Computed values

compound; system; functional; mean length of the Sc atom's bonds to the host (in the top atomic layer (a covered site)) [Å]; mean length of the Sc atom's bonds to the host (in the top atomic layer (a site that bears an adatom)) [Å]; mean length of the Sc atom's bonds to the host (in the third atomic layer) [Å]; mean length of the Sc atom's bonds to the host (in the fifth atomic layer) [Å]
H-terminated AlN(0001)-(2×2) with N adatoms; neutral Sc atom on Al's site, 1.00 nm² cell; r2SCAN+rVV10; 2.02; 2.12; 2.13; 2.05